DFT results

When Ru at the Σ7 (321)[-111] symmetric tilt grain boundary in fcc Cu (one solute atom per 0.96 nm²) is calculated with RPBE (remark: only its sign in r2SCAN was checked against measurements), the Δ(2γ_int) per solute atom in the Rice-Wang model, solute at its most stable site on either fracture surface (negative = embrittling) is -0.01 eV. When sigma-9 (221)[1-10] symmetric tilt grain boundary in bcc Mo containing Ar (solute coverage of one atom per 0.89 nm²) is calculated with RPBE (remark: only its sign in r2SCAN was checked against measurements), the effect of solute on work of separation, per solute atom, Rice-Wang (positive = cohesion-enhancing, negative = embrittling), without solute rearrangement to other surface sites is -4.71 eV.